First-principles data

r2SCAN+rVV10 gives the reaction Ru(dmbd)(CO)3 → Ru(dmbd)(CO)2* + CO* (Ru(dmbd)(CO)3 = tricarbonyl(2,3-dimethylbutadiene)ruthenium) at a full inhibitor layer of ethanol (bound by EtOH → C2H5O* + ½ H2; 6.7 per nm²), less one molecule per cell, on bare TiN(100) (1.78 nm² cell) a Bader charge of the reacting Ti atom at the transition state of 1.89 e, a Bader charge of the reacting N atom at the transition state of -1.69 e, a Bader charge of the reacting Ru atom at the transition state of 0.77 e and a Bader charge of the reacting C atom at the transition state of 0.87 e.